SrSi<sub>2</sub> (P-3m1); derived from the RPA on formation and cohesion (on PBEsol's orbitals); RPA formation energy of the compound per Sr atom: -1.12 eV
CrB-type SrSi; derived from the RPA on formation and cohesion (on PBEsol's orbitals); RPA formation energy of the compound per Sr atom: -0.99 eV